Simulation summary

According to r2SCAN+rVV10, C4H18B10N2 [No. 15] has a 2p-projected electron count per N site in the occupied bands of 3.6 and an occupied N 2p band center relative to the valence band maximum of -6.78 eV.
According to DFT (r2SCAN), Na3In3RhO8 [R-3m] has a 2p-projected electron count per O site in the occupied bands of 5.0 and an occupied O 2p band center relative to the valence band maximum of -2.78 eV.
At the DFT (r2SCAN) level, Ni6ZnGa5 [No. 65] shows a 3d-projected electron count per Ni site in the occupied bands of 8.9, an occupied Ni 3d band center relative to the Fermi level of -2.13 eV, a 3d-projected electron count per Zn site in the occupied bands of 9.9, an occupied Zn 3d band center relative to the Fermi level of -7.69 eV, a 4s-projected electron count per Ga site in the occupied bands of 1.1 and an occupied Ga 4s band center relative to the Fermi level of -7.82 eV.
According to DFT (r2SCAN), Th2N2S [No. 164] has a 3p-projected electron count per S site in the occupied bands of 4.6 and an occupied S 3p band center relative to the valence band maximum of -2.56 eV.
According to DFT (r2SCAN), Pd6ZnAs [P4/mmm] has a 4p-projected electron count per As site in the occupied bands of 3.2 and an occupied As 4p band center relative to the Fermi level of -4.90 eV.
According to DFT (r2SCAN), SrHgOSe [No. 186] has a 5d-projected electron count per Hg site in the occupied bands of 9.9, an occupied Hg 5d band center relative to the valence band maximum of -6.36 eV, a 2p-projected electron count per O site in the occupied bands of 5.3, an occupied O 2p band center relative to the valence band maximum of -1.87 eV, a 4p-projected electron count per Se site in the occupied bands of 5.1 and an occupied Se 4p band center relative to the valence band maximum of -2.11 eV.
At the DFT (r2SCAN) level, Sc2SbS [No. 62] shows a 3p-projected electron count per S site in the occupied bands of 4.8 and an occupied S 3p band center relative to the Fermi level of -4.96 eV.
At the r2SCAN+rVV10 level, Sb2O2(CO3) [No. 8] shows a 5s-projected electron count per Sb site in the occupied bands of 1.6, an occupied Sb 5s band center relative to the valence band maximum of -5.77 eV, a 5p-projected electron count per Sb site in the occupied bands of 1.5, an occupied Sb 5p band center relative to the valence band maximum of -3.66 eV, a 2p-projected electron count per C site in the occupied bands of 1.4 and an occupied C 2p band center relative to the valence band maximum of -6.66 eV.
At the DFT (r2SCAN) level, Zr3RhAu2Zn3 [No. 189] shows a 3d-projected electron count per Zn site in the occupied bands of 9.9 and an occupied Zn 3d band center relative to the Fermi level of -7.28 eV.
At the DFT (r2SCAN) level, Ni7SbP2 [No. 139] shows a 3d-projected electron count per Ni site in the occupied bands of 8.9, an occupied Ni 3d band center relative to the Fermi level of -2.33 eV, a 5s-projected electron count per Sb site in the occupied bands of 1.6, an occupied Sb 5s band center relative to the Fermi level of -11.21 eV, a 5p-projected electron count per Sb site in the occupied bands of 3.7 and an occupied Sb 5p band center relative to the Fermi level of -5.37 eV.
At the DFT (r2SCAN) level, Rb2Sb2OF10 [No. 14] shows a 2p-projected electron count per O site in the occupied bands of 5.1, an occupied O 2p band center relative to the valence band maximum of -1.15 eV, a 2p-projected electron count per F site in the occupied bands of 5.6 and an occupied F 2p band center relative to the valence band maximum of -2.19 eV.
At the r2SCAN+rVV10 level, Ca3Sb4 [No. 43] shows a 5s-projected electron count per Sb site in the occupied bands of 1.8, an occupied Sb 5s band center relative to the Fermi level of -9.03 eV, a 5p-projected electron count per Sb site in the occupied bands of 4.1 and an occupied Sb 5p band center relative to the Fermi level of -2.25 eV.